DFT results

With GFN1-xTB (tight binding), we obtain for a freestanding sheet of Nb1 S4 W1 (uniaxially strained in-plane by +1%, normal to a shortest lattice vector) a density of states within about 0.2 eV of the Fermi level of 0.800 states/eV per atom, an energy relative to the unstrained cell of 0.831 meV/atom and a uniaxial stress, positive in tension of 0.715 N/m.